Calculations on an O atom (bonded to 2 In and 1 Ga; 2.98 Å from the defect) at an O vacancy holding one H (charge -1; as H on metal; the missing O was bonded to 2 In and 1 Ga; nearest metals Ga at 2.1 Å, Ga at 2.3 Å, In at 2.6 Å, In at 2.8 Å and In at 3.5 Å) in amorphous InGaZnO4 with LAK on r2SCAN geometries (remark: such values missed their lab check; a learned potential made the glass; it may ionize in a larger cell; metals trap two of the electrons, and in HSE06 such forms are almost never as stable as charge +1) yield an electric quadrupole coupling constant C_Q of the O-17 nucleus of 4.68 MHz.